[DFT-PBEsol] AgAu5HgPd2 (Cm, No. 8): density of states N(E) averaged over approximately E_F ± 0.4 eV = 0.345 states/eV per atom, mixing energy relative to Pd2Au5Ag2 and Pd2Au5Hg2 in the C2/m structure = 1.858 meV/atom
[DFT-r2SCAN] BaBrPSr (R3m, No. 160), neutral strontium monovacancy, 28 atoms per supercell: average outward displacement of the defect's nearest neighbors = 0.175 Å, displacement d_max of the most displaced host atom = 0.216 Å
[PET-MAD-S 1.6+D3(BJ) (machine-learned potential)] AgAs2Ga3Se2 (P-4m2, No. 115), substitutional aluminum impurity at the gallium site (next to 2 As and 2 Se), substitution level 1/12: energy of substitution = -0.5 eV
[DFT-HSE06] Ni3GeSe4 (I-42m), (100) surface, 8.1 Å film (remark: doubtful: it includes the strain energy of another functional's geometry): γ_surf = 0.5 J m-2
[HSE03+SOC] pseudo-scheelite CsIO4, (001)-oriented surface, 14.4 Å slab: VBM depth below vacuum = 8.4 eV
[DFT-PBEsol] Ag4Au5Zn4 (I4/m, No. 87), (110)-oriented surface, 21.3 Å slab: γ_surf = 1.2 J m-2
[DFT-HSE06] AsCdCs, slab model of the (100) surface, ca. 9 Å thick, in the ordered crystal's own setting, outermost As sites occupied by Bi: calculated direct gap E_g,dir = 0.603 eV
[DFT-PBEsol] Sb2SnTi6, slab model of the (10-10) surface, ca. 12 Å thick, in the ordered crystal's own setting, outermost Ti sites occupied by Ta: average nearest-neighbor distance = 2.739 Å, thickness excluding van der Waals radii = 10.63 Å, d_NN between a substituted site and the rest of the film = 2.745 Å
[PET-OMAD-S (machine-learned potential)] MgSiTe4Tl2 (I-42m, No. 121), neutral tellurium monovacancy, 32-atom cell, chemical potentials of the pure elements: formation energy = 1.7 eV
[optPBE-vdW] Cl3CsK2 (Immm, No. 71), (010)-oriented surface, 9.8 Å slab: calculated band gap E_g = 4.4 eV
[DFT-HSE06] Ge8MoNb2Ta (Pm, No. 6), substitutional gallium impurity at the germanium site (site 1 of 8), substitution level 1/16: density of states N(E) averaged over approximately E_F ± 0.4 eV = 0.395 states/eV per atom
[HSE06+BSE] BO5PPb (P3221, No. 154): binding energy E_bind of the lowest momentum-direct exciton = 0.794 eV, energy of the first bright exciton = 5.448 eV, n(589 nm) with excitonic effects = 1.960
[GW (G₀W₀@r2SCAN)] La2O6RuSr (R-3, No. 148), neutral antisite strontium on the lanthanum sublattice, 30 atoms per supercell (remark: doubtful): calculated largest eigenvalue gap in the neighborhood of the Fermi level = 1.919 eV, calculated HOMO-LUMO gap = 1.341 eV
[HISS] C2Eu (I4/mmm, No. 139), (100)-oriented surface, 9.5 Å slab: work function Φ = 3.4 eV
[rVV10] Sn5Te7 (P-3m1, No. 164): enthalpy of formation = -0.2 eV/atom
[DFT-PBEsol] fluorite-type NiSi2, substitutional magnesium impurity at the silicon site, substitution level 1/32 (remark: doubtful): energy of substitution = -0.2 eV
[MVS] CN2Ta2W (P1, No. 1), neutral tungsten monovacancy, 36 atoms per supercell: density of states N(E) averaged over approximately E_F ± 0.4 eV = 0.202 states/eV per atom
[DFT (LDA)] As2BK3 (C2/c, No. 15), substitutional tellurium impurity at the arsenic site, substitution level 1/8 (remark: doubtful: it includes the strain energy of another functional's geometry): energy of substitution = 0.6 eV
[HSEsol] Ba4CuIrZn2 (P-6m2, No. 187), (11-20)-oriented surface, 8.9 Å slab: work function Φ = 2.5 eV
[DFT-r2SCAN] Al3PtTi2 (P63/mmc, No. 194), (10-10)-oriented surface, 13.4 Å slab (remark: doubtful): work function Φ = 4.0 eV
[DFT-PBEsol] RhCu5 (Cmmm), (100) surface, 5.5 Å film: work function Φ = 5.0 eV
[DFT-HSE06] AgS2Y (P3m1, No. 156): calculated band gap E_g = 3.2 eV
[PET-OMat-S (machine-learned potential)] La3SSb2 (P-3m1, No. 164): enthalpy of formation = -1.5 eV/atom
[DFT-r2SCAN] CaO4Te (I41/a, No. 88), neutral oxygen monovacancy, 24-atom cell, chemical potentials of the pure elements: formation energy = 1.3 eV